Computed values

Hf_Pd in the outermost atomic layer of Pd(100) by rev-vdW-DF2 (remark: this method missed its lab check on pure metals) -> substitution energy of Hf for Pd relative to bulk Hf and bulk Pd -3.37 eV, seg. energy (ref. like site at depth 3.9 Å, negative favors this site) 0.80 eV
O vacancy with added S near the amorphous SiO2/amorphous InGaZnO4 interface (model 2), 1.7 Å into the amorphous SiO2 from interface 1 by HSE06 (remark: one site in one model; not checked against measurements) -> energy gain on capture of a free S atom (positive if bound) without change of the charge state 0 5.24 eV, binding energy with respect to atomic S (positive = exothermic binding) at E_F = E_C of amorphous InGaZnO4 5.24 eV
reduced-density amorphous InGaZnO4 (ρ = 5.24 g cm⁻³), H atom (of a hydroxyl; nearest O at 0.975 and 2.36 Å; its O has Zn at 2.20 Å (which has 4 O), In at 2.21 Å (5 O), In at 2.26 Å (5 O)) at interstitial H (charge +1; as a hydroxyl; nearest metals Zn at 2.6 Å, In at 2.6 Å, In at 2.7 Å, Zn at 2.9 Å and Zn at 3.1 Å) by r2SCAN (remark: such values missed their lab check, which had only other elements; a learned potential made the glass) -> quadrupolar coupling C_Q(²H) 0.274 MHz, quadrupolar asymmetry parameter η_Q 0.04
orthorhombic Cu1 Si1 Ti1 [Pnma, orthorhombic], r2SCAN structure, axes b < a < c by PBEsol -> ballistic-limit conductance per cross-sectional area, current crossing the (111) plane 0.384 ×10¹⁵ S/m²
HF* on Al/Co-terminated CoAl(110) by RPBE//rev-vdW-DF2 (remark: the same calculation in rev-vdW-DF2 missed its lab check) -> energy of adsorption (negative = exothermic) -0.11 eV
interstitial H near the interface of Si4O5N2 on Si(001), 8.2 Å into the Si from interface 2, bonded to 2 Si at charge +1, bonded to 1 Si at charge -1 by HSE06 (remark: one site in one model) -> spin-only total magnetic moment of the supercell, charge state +1 0.00 Bohr magnetons, shortest bond length of the H atom, to Si, charge state +1 1.605 Å, intrinsic atomic orbital (IAO) partial charge of H in charge state +1 -0.13 e
rhombohedral Li1 Nb1 O3 [R3c, rhombohedral], LiNbO3-type structure, in shear on (11-20) along [1-100], other stresses relaxed by r2SCAN (remark: not checked against measurements) -> engineering shear strain γ at the ideal shear strength 17.5 %
hydroxylated monoclinic HfO2(-111), with 2.3 terminal OH and 2.3 bridging OH per nm², C atom (in C8H20HfN2; bonded to 3 H and C; one of 4 alike) of the adsorbed product of the step O-H* + O-Hf(NEt2)3* → (O)2Hf(NEt2)2* + HNEt2 (earlier: Hf(NEt2)4 binds at O-H and loses NEt2 as HNEt2), coverage 0.76 per nm² by r²SCAN ΔSCF on r²SCAN+rVV10 geometries (remark: not checked against measurements; the product may have lower forms) -> core-level C 1s binding-energy shift (relative to C bonded to 3 H and C in gaseous Hf(NEt2)4) -0.17 eV, initial-state part of the C 1s shift (relative to C bonded to 3 H and C in gaseous Hf(NEt2)4) 0.43 eV, final-state (screening) part of the C 1s shift (relative to C bonded to 3 H and C in gaseous Hf(NEt2)4) -0.60 eV